With r²SCAN+rVV10, we obtain for the band of the symmetric As-H stretch of AsH2 bonded to Si (mixed with the Si-H stretch of SiH bonded to three Si; one mode per cell) at the reacting site after the step AsH3(g) → AsH2* + H* (at two bonded surface atoms (bare Si and bare Si)) on otherwise hydrogen-covered silicon (110) face (simulation cell of 1.3 nm²) (remark: the product may have lower forms) an average interatomic distance in the bonds that stretch of 1.520 Å, a Cartesian force constant of the bonded pair projected onto the bond axis of 16.7 eV/Å² and a contribution of the assigned motion to the band of 55 %.